formula  space group  case  theory  remark  result
InBi  P2/m, monoclinic  P2/m ordered phase, 42% dissimilar pairs  r2SCAN meta-GGA  -  density of states within about 0.4 eV of the Fermi energy 0.474 states/eV per atom
IrWO$_{4}$  I4$_{1}$md, tetragonal  under uniaxial strain of +0.8% in the [100] direction  DFT (PBEsol)  -  density of states within about 0.4 eV of the Fermi energy 0.502 states/eV per atom; total energy per atom referenced to zero strain 0.521 meV per atom; uniaxial stress (tension positive) 2.079 GPa
Hf$_{2}$Zr$_{2}$S$_{5}$Te$_{3}$  Pm, monoclinic  -  DFT-LDA  -  density of states within about 0.4 eV of the Fermi energy 0.188 states/eV per atom
Y4Pb3Si5  C2  -  optPBE-vdW  -  density of states within about 0.4 eV of the Fermi energy 0.470 states/eV per atom
MgCdRh$_{8}$Zn$_{4}$Sn$_{2}$  I4/mmm, tetragonal  at the lattice parameters of MgCdRh$_{8}$Zn$_{4}$Ge$_{2}$  WC  -  density of states within about 0.4 eV of the Fermi energy 0.338 states/eV per atom
Ag$_{3}$CuBr$_{8}$  R$\bar{3}$m, rhombohedral  P = 1 GPa  DFT (PBEsol)  -  density of states within about 0.4 eV of the Fermi energy 0.824 states/eV per atom
Mn$_{2}$FePtNi$_{8}$  Cm, monoclinic  under biaxial strain of +1.6% in the (100) plane, other dimensions fixed  HISS  -  density of states within about 0.4 eV of the Fermi energy 0.217 states/eV per atom; near-E$_{F}$ spin polarization -11.51 %; maximum local spin moment 4.079 Bohr magnetons
Nb$_{2}$NiAl$_{3}$  P6$_{3}$/mmc, hexagonal  -  WC  -  density of states within about 0.4 eV of the Fermi energy 0.503 states/eV per atom
MnFe$_{4}$Pt$_{3}$Pd$_{4}$  Pmmm, orthorhombic  +4.5% [100]/[010] shear strain  v2-sregTM  not the ground state  density of states within about 0.4 eV of the Fermi energy 0.783 states/eV per atom; near-E$_{F}$ spin polarization -46.64 %; maximum local spin moment 3.711 Bohr magnetons
BaRhSi  P2$_{1}$3, cubic  -  DFT (PBEsol)  -  density of states within about 0.4 eV of the Fermi energy 0.720 states/eV per atom
Ni$_{8}$Al$_{2}$P  Immm, orthorhombic  -  r2SCAN meta-GGA  -  density of states within about 0.4 eV of the Fermi energy 0.690 states/eV per atom
HfZr$_{2}$S$_{2}$Te$_{3}$Se  P1, triclinic  -  rVV10  -  density of states within about 0.4 eV of the Fermi energy 0.251 states/eV per atom; E − E(Cm order, 44% unlike pairs) -5.221 meV per atom
La$_{6}$AsP$_{4}$Bi  C2/m, monoclinic  -  r2SCAN meta-GGA  -  density of states within about 0.4 eV of the Fermi energy 0.123 states/eV per atom
Ba$_{2}$FeO$_{5}$  I4mm, tetragonal  ferromagnetic alignment  DFT-LDA  doubtful: the average over energy may be far from the value at the Fermi level itself, and can even change the other way  density of states within about 0.4 eV of the Fermi energy 0.449 states/eV per atom
FeRh$_{2}$S$_{4}$  P$\bar{1}$, triclinic  under uniaxial strain of -1% in the [001] direction  r2SCAN meta-GGA  -  density of states within about 0.4 eV of the Fermi energy 0.262 states/eV per atom; maximum local spin moment 3.293 Bohr magnetons; total energy per atom referenced to zero strain 0.739 meV per atom; uniaxial stress (tension positive) -1.376 GPa
IrAl$_{2}$BiO$_{8}$  Cmmm, orthorhombic  -  DFT-LDA  -  density of states within about 0.4 eV of the Fermi energy 0.339 states/eV per atom; near-E$_{F}$ spin polarization 2.40 %; maximum local spin moment 0.296 Bohr magnetons